Calculations on Na$_4$SeS [#123] with r2SCAN (remark: doubtful: it includes the strain energy of another functional's geometry) yield an alloy formation enthalpy from the Fm-3m parent compounds Na$_2$S and Na$_2$Se of 4.144 meV per atom.